First-principles data

Q: What does r2SCAN with independent particles and vdW-DF-cx's gap give for gallium(II) sulfide [R-3m, No. 166]?
A: The electronic permittivity by independent particles is 7.24 and the spread of the onset of absorption between polarisations is 1.09 eV.
Experiment gives GaS (hexagonal, P63/mmc) an electronic permittivity of 6.7 (in the basal plane).

Q: What does rev-vdW-DF2 give for NH4GeI3 [R3m, No. 160]?
A: The net moment is 0.00 μB per atom.

Q: What does r2SCAN+rVV10 give for inverse perovskite AlNd3N?
A: The volume is 24.7 Å³ per atom.

Q: What does r2SCAN give for α-beryllium hydride [Ibam, No. 72]?
A: The energy of formation is -0.09 eV per atom.
In experiments on BeH2 (phase not stated), the formation enthalpy is -4.6 kcal/mol (298.15 K).